{"compound": "S2SnZn", "system": "two-dimensional crystal, two monolayers stacked with a 180° twist, sulfur over hollow sites", "method": "HISS", "remark": "doubtful", "work function [eV]": 3.2}
{"compound": "InSb2Se", "system": "two-dimensional crystal, bilayer, one layer rotated by 180°, Sb directly above Se", "method": "optB86b-vdW", "remark": "doubtful", "work function [eV]": 5.3}
{"compound": "Co2AsTe2", "system": "sheet, two layers, turned 180°, Te over Co", "method": "OFR2", "work function [eV]": 4.6}
{"compound": "iron(II) chloride", "system": "two-dimensional crystal, parallel bilayer, Cl-on-Fe stacking", "method": "HSEsol", "remark": "doubtful: this k-mesh is coarse for a metal", "work function [eV]": 5.5}
{"compound": "NbSeTe", "system": "two-dimensional crystal", "method": "r2SCAN+D3(BJ)", "remark": "doubtful", "work function [eV]": 5.2}
{"compound": "NiTe", "system": "sheet, two layers, parallel, Te over a deeper Te", "method": "DFT (r2SCAN)", "work function [eV]": 4.7}
{"compound": "AsSe3Sn", "system": "two-dimensional crystal", "method": "BEEF-vdW", "work function [eV]": 5.5}
{"compound": "PbSe2Zn", "system": "two-dimensional crystal, bilayer, 0° twist, Se atop Se", "method": "r2SCAN+rVV10", "remark": "doubtful", "work function [eV]": 2.6}
{"compound": "tantalum(IV) selenide", "system": "two-dimensional crystal, bilayer, 180° twist, Se on top of Se", "method": "rVV10", "work function [eV]": 4.8}
{"compound": "Ti2PSe2", "system": "sheet, two layers, turned 180°, Se over P", "method": "rVV10", "work function [eV]": 5.5}
{"compound": "cobalt monoselenide", "system": "two-dimensional crystal", "method": "DFT (LDA)", "work function [eV]": 4.4}
{"compound": "tantalum(IV) sulfide", "system": "two-dimensional crystal, bilayer, parallel stacking, S above a hollow site", "method": "DFT (LDA)", "work function [eV]": 6.3}
{"compound": "TaNbCSe2", "system": "sheet, two layers, parallel, Se over Nb", "method": "rev-vdW-DF2", "remark": "doubtful", "work function [eV]": 5.2}